DFT-r2SCAN run on Ba2CoNaN (P4/mmm) finished: mean atomic volume = 25 Å³ per atom
rev-vdW-DF2 run on Al3BAs4 (Cm) finished: mean atomic volume = 21 Å³ per atom